Ta$_5$V$_3$ (space group No. 123) by r2SCAN+rVV10 => calculated electronic band gap 0.00 eV
PbCuSc (space group No. 189) by TASK => calculated electronic band gap 0.00 eV
ordered GaSi$_{0.5}$Ge$_{0.5}$O$_3$ (space group No. 157), at a pressure of 3 GPa by mBEEF => calculated electronic band gap 3.83 eV
Fe$_2$YLaCGe$_2$ (space group No. 8), +1% [100] uniaxial strain by PBEsol => calculated electronic band gap 0.00 eV
MgIn2Se2Te2 (space group C2) by HSE03 => calculated electronic band gap 1.70 eV
Mn$_3$As (space group No. 182) by rMS-RPBEl (remark: not the ground state) => calculated electronic band gap 0.00 eV
ordered Ga$_{0.2}$Al$_{0.8}$N (space group No. 87) by r2SCAN => calculated electronic band gap 4.09 eV
MoTa$_{11}$ (space group No. 71) by HSE12s => calculated electronic band gap 0.00 eV